DFT results

| Compound | Functional | Remark | Formation energy [eV/atom] | expt. |
|---|---|---|---|---|
| orthorhombic FeSi$_2$ | r2SCAN | doubtful: it includes the strain energy of another functional's geometry | -0.29 | formation enthalpy -18.6 kcal/mol (298 K) |